LDA predicts that AgCuIn2Se2S2 in P1 has a volume per atom of 23.4 Å3/atom. r2SCAN gives BaSrPCl in R3m a heat of formation of -1.94 eV per atom.